Computed values

The C–H complex (C_O–H_i) in ferroelectric orthorhombic HfO2 (charge state -3, 4-fold coordinated O site, C1 symmetry) was studied in RPBE at r2SCAN's lattice, where its mean H–Hf distance (defect H to 2 Hf neighbours) equals 2.016 angstrom and its mean C–Hf distance (defect C to 4 Hf neighbours) equals 2.102 angstrom.
Within PBEsol ΔSCF on r2SCAN+rVV10 geometries, a Ru atom (bonded to 8 C) of gaseous dicarbonyl(cyclopentadienyl)(ethyl)ruthenium (RuCpEt(CO)2) (isolated molecule) (remark: its lab check passed, but lacked some of these elements; less sure for a transition metal in a compound) is found to have a core-level Ru 3d5/2 binding-energy shift (relative to Ru bonded to 10 C in gaseous RuCp2) of 1.37 eV.
Within HSE06 on r2SCAN+rVV10 geometries, HfO2 (polar orthorhombic Pca2₁) doped with Ba on 3.12% of the cation sublattice and charge-balanced by vacancies on 1.56% of O sites ((111) film, +2% biaxial strain, Hf31BaO63 SQS cell, homogeneous polarization switching via the tetragonal phase) (remark: the tetragonal structure is no minimum here, so the path may pass by others) is found to have a computed band gap E_g (at the transition state) of 5.73 eV.
Within optB88-vdW//r2SCAN+rVV10, the reaction O-H* + HfCl4 → O-HfCl3* + HCl at a full inhibitor layer of butanethiol (bound by BuSH + OH* → C4H9S* + H2O; 5.7 per nm²), less one molecule per cell, on native cobalt oxide, modelled as wurtzite CoO(0001) with 5.7 bridging OH/nm² (A = 1.40 nm² per cell) (remark: not checked against measurements; from a constrained structure, not a true saddle; the top may be a constrained point on the way into the layer; this method nearly closes the oxide's gap) is found to have an energy of the transition state with respect to the separated reactants of 0.09 eV and a transition-state energy difference between the inhibited and uninhibited surfaces (inhibited − uninhibited, each at its best site) of 2.36 eV.
dissociative electron capture by gaseous BFI2 to give BI2⁻ and atomic fluorine was studied in ωB97M-V//ωB97X-D3(BJ) (remark: not checked against measurements), where its reaction threshold energy from thermochemistry at 0 K equals 5.05 eV.
Within LAK on r2SCAN geometries, an O atom (bonded to 4 Zn; 3.08 Å from the defect) at interstitial H (charge +1; as a hydroxyl; nearest metals Zn at 2.4 Å, Zn at 2.5 Å, Zn at 2.5 Å, Zn at 2.6 Å and Zn at 2.6 Å) in amorphous gallium zinc oxide with an atomic Ga:Zn ratio of 1:5 (remark: such values missed their lab check; a learned potential made the glass) is found to have a ¹⁷O quadrupolar coupling constant C_Q of 1.89 MHz.
A N-on-O substitution in ZrSiO4 (space group I4_1/amd, tetragonal) (charge 0, spin 1/2, about Cs symmetry, nucleus: Zr with 7 O at 2.13 to 2.33 Å and 1 N at 2.28 Å, 2.28 Å from the atom with the most spin) was studied in r2SCAN on HSE06 geometries (remark: the isotropic part is numerically unsure by about 3 MHz; the isotropic part lacks core polarization; in a test radical the isotropic part was over 25% off the all-electron value), where its isotropic ⁹¹Zr HFCC equals 9.59 MHz.
Within LAK with a full core hole on r2SCAN geometries, an O atom (neighbours Zn at 1.90 Å (which has 5 O), In at 2.01 Å (4 O), In at 2.03 Å (5 O)) in low-density a-InGaZnO4 (ρ = 4.75 g/cm³) (melt-quench model no. 2, without defects, 1 eV smearing, energy calibration from the experimental ZnO peak position) (remark: not checked against measurements; a learned potential made the glass) is found to have an oxygen K-edge photoabsorption cross section at peak 1 of 3 of 1.01 Mb, a peak absorption cross section at the oxygen K edge (2nd peak out of 3) of 0.67 Mb and a maximum cross-section of the 3rd of 3 peaks in the O K-edge absorption spectrum of 0.69 Mb.